Simulation summary

* monoclinic zirconium dioxide (P2₁/c), nearest-neighbor N_O–C_O pair, charge 0, spin 1/2, on the O site with 4 Zr at a mean 2.21 Å and the O site with 3 Zr at a mean 2.09 Å, about C1 symmetry, nucleus: Zr with 5 O at 2.03 to 2.46 Å, 1 C at 2.13 Å and 1 N at 2.15 Å, 2.15 Å from the atom with the most spin: r2SCAN on HSE06 geometries (remark: this charge is never the stable one; the isotropic part is numerically unsure by about 3 MHz; the isotropic part lacks core polarization; in a test radical the isotropic part was over 25% off the all-electron value) isotropic hyperfine parameter a for zirconium-91 11.7 MHz